Calculated properties

## (Dy + Ta)-doped rutile TiO2 (8-f.u. cell, Ti sites substituted with 1 Dy and 1 Ta), lowest in energy of the arrangements tried, relaxed to σij = 0, Cm space group, indexed on the ideal rutile cell with a ≤ b
DFT (LDA) results
remark: the same calculation in PBEsol on the r2SCAN+rVV10 structure missed its lab check; its symmetry isn't settled
a-axis high-frequency permittivity ε∞: 6.36
relative permittivity at optical frequencies for E ∥ b: 6.36
optical dielectric constant along the c axis: 7.37